Within r²SCAN, an O atom (bonded to 1 In, 1 Ga and 2 Zn; 3.15 Å from the defect) at interstitial H (charge -1; as H on metal; nearest metals Ga at 1.6 Å, Zn at 1.7 Å, In at 2.9 Å, Zn at 3.0 Å and Zn at 3.5 Å) in amorphous InGaZnO4 (remark: such values missed their lab check; a learned potential made the glass; usually not the lowest form at this charge; includes a lasting rearrangement of the glass) is found to have a quadrupole coupling C_Q of ¹⁷O of -2.41 MHz and a field-gradient asymmetry η of 0.51.